First-principles data

PdSrBN in P4/nmm, no. 129 by r2SCAN meta-GGA => ρλ product along the least favorable axis 345 ×10⁻¹⁶ Ω m²
La-Sc-Mg compound La$_2$ScMg in P4mm, no. 99 by r2SCAN meta-GGA => ρλ product along the least favorable axis 76.6 ×10⁻¹⁶ Ω m²
Mg-In-Ga compound Mg$_3$In$_6$Ga$_2$ in I4/mmm, no. 139 by r2SCAN meta-GGA => ρλ product along the least favorable axis 31.6 ×10⁻¹⁶ Ω m²
V-Mn compound V$_8$Mn in I4/mmm, no. 139 by r2SCAN meta-GGA => ρλ product along the least favorable axis 7.48 ×10⁻¹⁶ Ω m², degree of spin polarization of the current 16 %